Calculated properties

Crystal  Symmetry  Case  Functional  Remark  Result
trigonal LaO₆SbSn (112̄0) surface  P312, trigonal  8.0 Å thick  DFT-PBEsol  -  calculated band gap 2.24 eV
hexagonal CuGe₂La₂Pd  P6̄m2, hexagonal  Ge-site Si (Si_{Ge}) (next to 3 Pd), doped with 5.56% silicon  DFT-PBEsol  doubtful  density of states within about 0.4 eV of the Fermi level 0.670 states/eV per atom
In2ZrTe3  C2/m  -  DFT-PBEsol  -  formation energy -0.50 eV/atom
tetragonal Au₂PtZn  P4/mmm, tetragonal  neutral Zn-on-Pt antisite defect (Zn_{Pt}), 32-atom cell, chemical potentials of the pure elements  PET-OMat-S (machine-learned potential)  -  formation energy 0.34 eV
hexagonal BSn₃Zr₅  P6₃/mcm, hexagonal  neutral Sn vacancy defect (Vac_{Sn}), 36-atom cell, chemical potentials of the pure elements  optB86b-vdW  doubtful: it includes the strain energy of another functional's geometry  formation energy 3.81 eV
LaScZn4  F-43m  neutral Zn vacancy, 24-atom cell, from the pure elements  hybrid DFT (HSE06)  doubtful: it includes the strain energy of another functional's geometry  formation energy 1.40 eV
orthorhombic AlGaS₃  Cmc2₁, orthorhombic  -  PBEsol+D3  doubtful: it includes the strain energy of another functional's geometry  formation energy -1.03 eV/atom
monoclinic BiS₂Sb₃Se₂Te₂  Pm, monoclinic  -  rev-vdW-DF2  -  energy of mixing from Sb2SSeTe and Bi2SSeTe in the Pm structure 3.061 meV/atom
orthorhombic Ag₅Au₆Cu (001) surface  Immm, orthorhombic  6.1 Å thick  DFT (r2SCAN)  -  surface energy 1.05 J/m2
tetragonal AuLa₂MnN  P4/mmm, tetragonal  neutral La vacancy defect (Vac_{La}), 30-atom supercell  DFT (r2SCAN)  -  density of states within about 0.4 eV of the Fermi level 0.591 states/eV per atom; spin polarisation near the Fermi level -2.52 %; net spin moment of the cell 21.85 μB; largest spin moment on one atom 3.464 μB
orthorhombic CoV₁₅  Cmmm, orthorhombic  neutral vanadium vacancy defect (Va_{V}) (site 2 of 7), 32-atom simulation cell, Co-rich chemical potentials  PET-OMat-S (machine-learned potential)  -  formation energy 2.63 eV
orthorhombic Ge₂Sn (110) surface  Imma, orthorhombic  slab thickness 6.0 Å, H-passivated  vdW-DF3-opt2  doubtful: it includes the strain energy of another functional's geometry  surface energy relative to the bulk and H2 molecules 0.507 J/m²